DFT results

GGA-PBEsol run on hafnium oxide Hf3O in P6322, (11-20) surface plane, 13.8 Å thick finished: γ_surf = 2.58 J m-2
PET-OMat-S (machine-learned potential) run on intermetallic Nb5Pd2 in I4/mmm, (100) surface plane, 4.9 Å thick finished: γ_surf = 2.13 J m-2
WC run on elemental gallium in Cmcm, (010) surface plane, 8.0 Å thick (remark: doubtful: it includes the strain energy of another functional's geometry) finished: γ_surf = 0.76 J m-2; vs measured: Ga (Cmce): mean surface energy = 0.767 J/m² (283 to 293 K)
PET-OMAD-S (machine-learned potential) run on hafnium titanium nitride HfTi2N2 in Immm, (010) surface plane, 4.1 Å thick finished: γ_surf = 1.86 J m-2
MACE-MPA-0 (machine-learned potential) run on half-Heusler TiIrAs, (110) surface plane, 4.2 Å thick finished: γ_surf = 1.41 J m-2
r²SCAN+rVV10 run on Ti4WCo3 in P4/mmm, (110) surface, 4.3 Å film finished: γ_surf = 2.42 J m-2
r²SCAN+D3(BJ)+SOC run on intermetallic SrMgPt2Sn in I-4m2, (100) surface plane, 4.3 Å thick finished: γ_surf = 1.23 J m-2
EAM (force field) run on intermetallic Pt5PdCu4 in P4/mmm, (110) surface plane, 3.9 Å thick finished: γ_surf = 2.45 J m-2
GGA-PBEsol run on intermetallic FeRh2In in Fm-3m, (110) surface plane, 4.4 Å thick finished: γ_surf = 1.65 J m-2
HSE run on intermetallic RuPt4Pd3 in I4/mmm, (100) surface plane, 5.8 Å thick (remark: doubtful: it includes the strain energy of another functional's geometry) finished: γ_surf = 2.03 J m-2
LDA run on strontium dioxide in Cmcm, (100) surface plane, 7.7 Å thick (remark: doubtful: it includes the strain energy of another functional's geometry) finished: γ_surf = 0.55 J m-2
r²SCAN run on rubidium cadmium oxide Rb2CdO2 in Pbcn, (001) surface plane, 12.6 Å thick finished: γ_surf = 0.42 J m-2